MnCo2In (Fm-3m) | r2SCAN meta-GGA | calculated density: 8.819 g/cc | average nearest-neighbor distance: 2.601 Å | unit cell dimension a: 6.006 Å | avg. NN distance at the In site (8 neighbors): 2.601 Å
Mn2HfTeO8 (Cmmm), collinear AFM, moments changing sign from one (001) plane to the next | r2SCAN meta-GGA | largest single-site spin moment (m_max): 3.704 μ_B | ΔE vs. FM start: -50.46 meV per Mn atom
Sb2SeO6 (Ccce) | WC (remark: doubtful: it includes the strain energy of another functional's geometry) | ΔHf: -0.9 eV atom⁻¹
C22H32Te4 (P-1) | DD-PBE0 | computed smallest valence-to-conduction band gap at the same k-point: 2.362 eV
Ta5Pd2 (I4/mmm), under uniaxial strain of +3.6% in the [100] direction, other dimensions fixed | GGA-PBEsol | D(E) averaged from about 0.2 eV below to about 0.2 eV above EF: 0.884 states/eV per atom | uniaxial stress (tension positive): 9.323 GPa
ordered Mg0.2Hg0.4Zn0.4Te (C2) | HSE06 hybrid DFT | calculated density: 6.122 g/cc | average nearest-neighbor distance: 2.746 Å
PbCdSnTe3 (P3m1) | HSE06 hybrid DFT (remark: doubtful: it includes the strain energy of another functional's geometry) | ΔHf: -0.4 eV atom⁻¹
AgF2H (R-3m) | SevenNet-0 (machine-learned potential) | isotropic shear modulus μ (Hill approximation): 3.50 GPa | polycrystalline Young's modulus (Hill): 10.18 GPa | elastic constant C11: 36.74 GPa | elastic constant C12: 31.80 GPa | elastic constant C13: 36.27 GPa | elastic constant C33: 59.90 GPa
BaPd3Ge (I4mm) | PET-MAD-S 1.6 (machine-learned potential) | ΔHf: -0.6 eV atom⁻¹
Sr3MnFeO7 (I4mm) | HSE06 hybrid DFT | magnetization M: 0.6 Bohr magnetons per atom
Mg6Rh2Pt (P-3m1) | DFT-LDA (remark: doubtful: it includes the strain energy of another functional's geometry) | ΔHf: -0.4 eV atom⁻¹
YAlCl6 (C2), +1% biaxial strain in the (001) plane | vdW-DF-C09 | computed smallest valence-to-conduction band gap at the same k-point: 4.406 eV
Pb7Bi2 (P-31m), -2.4% (0001) biaxial strain, out-of-plane dimension fixed | GGA-PBEsol | computed bandgap energy: 0.0 eV
ordered Ga0.5Al1.5NAs (Cm), biaxially strained by -1.5% in the (010) plane | r2SCAN meta-GGA | unit cell dimension a: 12.75 Å | b-axis length: 3.590 Å | unit-cell parameter c: 6.044 Å | calculated density: 4.436 g/cc | average nearest-neighbor distance: 2.062 Å | smallest first-neighbour distance of nitrogen: 1.950 Å
ScBi2SeS3Cl (Cm), +1.5% (001) biaxial strain, out-of-plane dimension fixed | r2SCAN meta-GGA | computed smallest valence-to-conduction band gap at the same k-point: 2.277 eV
Zn3InGaSe6 (R3) | HSE06 hybrid DFT | ΔHf: -0.8 eV atom⁻¹